DFT results

formula  space group  case  functional  remark  surface formation energy [J/m^2]
lithium metagermanate(100) surface  Cmc21  slab thickness = 4.8 Å  PBE  doubtful: it includes the strain energy of another functional's geometry  0.5
TiMo  Cmmm  (010) surface, 18.4 Å film  MACE-MPA-0 (machine-learned potential)  -  2.2